[r²SCAN] Ti3SiC2 (P63/mmc), Ti-site Au, energetically preferred site among the inequivalent ones: q_Bader(Au) = -0.45 e, μ(Au) = 0 μ_B, relaxation volume ΔV_rel = 3.1 Å3, closest Au-C contact = 2.44 Å, closest Au-Si contact = 2.56 Å, closest Au-Ti contact = 3.09 Å
[rev-vdW-DF2] RhCl(CO)2* dissociation into RhCl(CO)* and CO* on H-precovered Rh(211) (11.2 H/nm²), supercell area of 1.07 nm² (remark: the barrier may be too high, as the path starts above the reactants' lowest state): length of the breaking Rh-C bond in the transition state = 2.43 Å, magnitude of the imaginary frequency at the transition state in the rigid-slab approximation = 110 cm-1, total net Bader charge of the adsorbed species in the TS geometry = -0.47 e, E_ZPE(TS) − E_ZPE(IS) = -0.01 eV